DFT results

formula; symmetry; case; method; result
BaSr2Ga2Si2; Immm; -; PET-OMat-S (machine-learned potential); "Hill-averaged shear modulus G_H 27.93 GPa; Young's modulus E in the Hill approximation 67.76 GPa; ν_VRH 0.213; polycrystalline P-wave velocity 4.262 km s⁻¹; shear sound speed (polycrystalline) 2.573 km s⁻¹; Debye temperature from elastic constants 277.0 K"
(100) CaRh2GeP surface; I4mm; t_film = 4.0 Å; DFT (r2SCAN); "average distance from each atom to its closest neighbor 2.422 angstrom; separation of the film's two opposite outermost atomic planes 2.885 angstrom; smallest interatomic separation 2.249 angstrom"
Sc3SnO; Pm-3m; neutral Sc vacancy, 35-atom cell; DFT (r2SCAN); D(E) averaged from about 0.4 eV below to about 0.4 eV above E_F 0.886 states/eV per atom
Zn6S2Se3Te; P-4m2; neutral Te-on-Se antisite (site 1 of 2), 24-atom cell, from the pure elements; hybrid DFT (HSE06); formation energy 0.7 eV
(100) ZrTaSi surface; P4/nmm; t_film = 5.7 Å; DFT (r2SCAN); D(E) averaged from about 0.2 eV below to about 0.2 eV above E_F 1.005 states/eV per atom
Ta2Au; P-1; -; DFT (r2SCAN); mean atomic volume 18 Å³ per atom
AlBP2; Pmn21; (100) surface, 5.2 Å film; DFT (r2SCAN); surface energy per unit area 0.9 J m-2
CsGdS2; P63/mmc; neutral Gd vacancy, 32-atom cell; hybrid DFT (HSE06); "theoretical highest occupied to lowest unoccupied eigenvalue gap 0.000 eV; largest atomic spin magnetic moment 6.874 Bohr magnetons"